First-principles data

1. TiMo3Se5Te3 (Cm), ε_biax = +2.25% in the (100) plane: LDA average DOS within approximately ±0.4 eV of the Fermi level 0.423 states/eV per atom
2. PtMoO4 (Pnc2): PBEsol (remark: doubtful: the average over energy may be far from the value at the Fermi level itself, and can even change the other way) average DOS within approximately ±0.4 eV of the Fermi level 0.394 states/eV per atom
3. hafnium disilicide (P6_222), cell parameters taken from TiSi2: LDA average DOS within approximately ±0.2 eV of the Fermi level 0.330 states/eV per atom
4. ZrAgSb (Pnma): r2SCAN average DOS within approximately ±0.4 eV of the Fermi level 0.393 states/eV per atom, G_Hill 34.55 GPa, Hill-averaged Young's modulus 93.08 GPa, Voigt-Reuss-Hill Poisson ratio ν_VRH 0.347, speed of sound (longitudinal, polycrystalline) 4.209 km s⁻¹, transverse acoustic velocity vT in polycrystalline form 2.037 km s⁻¹